First-principles data

formula & case & theory & scissile Rh–F bond distance [Å] & Mayer bond order for the rhodium–fluorine bond that undergoes cleavage in the reaction & scissile Si–I bond distance [Å] & Mayer bond order for the silicon–iodine bond that undergoes cleavage in the reaction & r_Rh–I (bond formed during the reaction) [Å] & rhodium-iodine bond order from Mayer analysis for the bond that the reaction forms \\
\hline
transition structure for formation of RhF5I and SiH2FI via gas-phase ligand exchange of RhF6 with SiH2I2 & quartet path, step 2 of 2 & ωB97X-D3(BJ) & 2.54 & 0.14 & 4.77 & 0.00 & 3.39 & 0.23 \\